formula, symmetry, case, theory, remark, highest phonon wavenumber at q = 0 (without LO–TO splitting) [cm^-1]
Ti3Co2Cu, P4/mmm, +1.5% biaxial strain in the (001) plane, r2SCAN, without LO-TO splitting, 290